Compound & Space group & Case & Theory & Remark & Result \\
\hline
MnRhPtGa & F-43m & on the lattice of MnRhPtAl & r2SCAN & - & N(E) within ~0.2 eV of EF 0.286 states/eV per atom; average Fermi velocity 6.851 10⁵ m/s; spin polarisation in the vicinity of the Fermi level 37.82 %; maximum spin magnetic moment on a single atom 4.022 μB \\
Nb₂Ir₃Pt₃ & Fmmm, #69 & - & PBEsol & - & N(E) within ~0.4 eV of EF 0.594 states/eV per atom; G_VRH 161.2 GPa; modulus of elasticity (Hill average) 412.9 GPa; Γ-point frequency of the computational cell's topmost phonon branch 196.9 cm⁻¹; mixing energy relative to NbIr₃ and NbPt₃ in the Pm3̄m structure -4.989 meV per atom; Poisson's ratio (Hill) 0.280 \\
Mg₄ZnS₅ & I4̄m2, #119 & - & r2SCAN & - & average volume per atom 22 Å^3/atom \\
Zr₂VC₃ & P3̄m1, #164 & - & WC & - & N(E) within ~0.2 eV of EF 0.407 states/eV per atom \\
GaVO₄ & C2/m, #12 & - & PBEsol & doubtful: two programs disagree under PBEsol & reciprocal of the direction-averaged inverse hole effective mass 2.182 m_e \\
Ba3SrHf4O12 & Amm2 & +1.2% biaxial strain in the (001) plane & r2SCAN & - & strain energy 4.066 meV per atom; mean in-plane stress σ∥ (positive = tensile) 3.710 GPa \\
LaLu₃N₂Se₂F₂ & Cm, #8 & - & r2SCAN & - & average volume per atom 19 Å^3/atom \\
blue gold (AuIn₂) & - & - & HSE06 & without LO-TO splitting & highest optical phonon frequency at Γ 117 cm⁻¹ \\
LaBiCu₂O₂Te₂ & P4mm, #99 & - & r2SCAN & - & average volume per atom 20 Å^3/atom \\
Cd₄SSe₃ & Pmmm, #47 & at the lattice parameters of Sn₄SSe₃ & PBEsol & - & lowest q = 0 optical phonon frequency ν_opt (minus sign if imaginary) -114.5 cm⁻¹ \\
In₃Al₂PAs₄ & R3m, #160 & - & TASK & - & effective mass of electrons 0.11 m_e \\
RbK₂LuBr₆ & R3, #146 & - & r2SCAN & - & average volume per atom 39 Å^3/atom \\